* Fe2BaO4 (Cc): r2SCAN+U largest atomic magnetic moment 3.69 Bohr magnetons, magnetic polarization J 0.00 T, energy of the lowest non-ferromagnetic order relative to the ferromagnetic state -319 meV per magnetic atom; vs experiment: Fe2BaO4 (Cmc21): ordered moment = 4.58 μB (for Fe)
* PaN2 (C2/m): DFT-r2SCAN atomic volume 13 Å^3/atom